DFT results

According to transition-state theory on rev-vdW-DF2//r²SCAN+rVV10, (2,4-dimethylpentadienyl)(ethylcyclopentadienyl)ruthenium adsorbed on a full inhibitor layer of trimethoxy(propyl)silane (bound by Si(nPr)(OMe)3 + H* → SiC5H13O2* + CH4O; 2.8 per nm²), less one molecule per cell, on amorphous SiO2 with 4.1 OH per nm² (1.45 nm² cell) (remark: not checked against measurements; one patch of a glass that a learned potential made; the slab has a lower form; with estimated vibrations) has a Arrhenius activation energy of molecular desorption (250 °C) of 0.71 eV, a log10 of the rate constant of molecular desorption in s⁻¹ (150 °C) of 10.5 and a log10 of the rate constant of molecular desorption in s⁻¹ (250 °C) of 12.1.